{"formula": "clean InAs(110) surface", "case": "recoil ejection of As from the surface, single recoil event of 6.863 eV, outermost As knocked outward at 0° to the surface normal, 3 As-In bonds to the substrate, 1.57 nm² supercell at 0 K", "xc": "r2SCAN molecular dynamics", "force pulling the As back (at 142.08 fs) [eV/Å]": 0.42, "force pulling the As back (at 178.83 fs) [eV/Å]": 0.22}